Calculated properties

Compound  Space group  Method  Debye temperature derived from elastic moduli [K]
mercury tin lead sulfide Hg4SnPb3S4  #156  GGA-PBEsol  130.5